DFT results

formula  space group  theory  result
trigonal Cs3Cu2HgCl9  P-3m1, trigonal  r2SCAN+U+rVV10  magnetisation 0.028 T; spin polarisation at Fermi level 13 %
monoclinic SrCuHgF6  C2, monoclinic  r2SCAN  magnetisation 0.088 T
monoclinic La2B5  C2/c, monoclinic  r2SCAN  magnetisation 0.052 T; spin polarisation at Fermi level 16 %
rhombohedral BaSc(BO3)2  R-3, rhombohedral  r2SCAN  magnetisation 0.089 T; spin polarisation at Fermi level -100 %
orthorhombic PuTa3O10  Fddd, orthorhombic  r2SCAN+U  magnetisation 0.18 T
trigonal YBiRuO6  P-31c, trigonal  r2SCAN  magnetisation 0.20 T; spin polarisation at Fermi level 83 %
orthorhombic Na2PuCl5  Cmcm, orthorhombic  r2SCAN+rVV10  magnetisation 0.24 T
rhombohedral Li8PuS6  R-3, rhombohedral  r2SCAN  magnetisation 0.18 T
rhombohedral Mn3Cr3Te8  R-3m, rhombohedral  r2SCAN+rVV10  magnetisation 0.70 T; spin polarisation at Fermi level 100 %
Rb3CeAc2Te6  C2/m  r2SCAN+rVV10  magnetisation 0.023 T
cubic Y12MgNi6  Im-3, cubic  r2SCAN  magnetisation 0.044 T; spin polarisation at Fermi level -2 %
Cr2Ni3B6  Amm2  r2SCAN  magnetisation 0.023 T; spin polarisation at Fermi level -10 %
Ca2FeAl2Si4BO16  P-1  r2SCAN+U  magnetisation 0.21 T
cubic CrCoRuSi  F-43m, cubic  r2SCAN  magnetisation 0.73 T; spin polarisation at Fermi level 100 %
L21 Co2TaGa  -  r2SCAN  magnetisation 0.45 T; spin polarisation at Fermi level 100 %
monoclinic Rb3Ba2UO6  C2/m, monoclinic  r2SCAN+U  magnetisation 0.047 T
monoclinic CuCoMnTe3  P21/m, monoclinic  r2SCAN+rVV10  magnetisation 0.14 T; spin polarisation at Fermi level 30 %
monoclinic Sc4FeBi  C2/c, monoclinic  r2SCAN  magnetisation 0.071 T; spin polarisation at Fermi level -17 %
monoclinic Gd5C2Cl9  P21/c, monoclinic  r2SCAN+rVV10  magnetisation 0.20 T
cubic AgInCr4Te8  F-43m, cubic  r2SCAN+rVV10  magnetisation 0.36 T; spin polarisation at Fermi level 33 %
CsAmSe2  R-3m  r2SCAN+rVV10  magnetisation 0.52 T; spin polarisation at Fermi level 100 %
cubic K4(O2)6Cl  Im-3, cubic  r2SCAN  magnetisation 0.040 T
monoclinic Co2NiPt8  C2/m, monoclinic  r2SCAN  magnetisation 0.55 T; spin polarisation at Fermi level -31 %
cubic Zr4Co7Ge6  Im-3m, cubic  r2SCAN  magnetisation 0.047 T; spin polarisation at Fermi level 94 %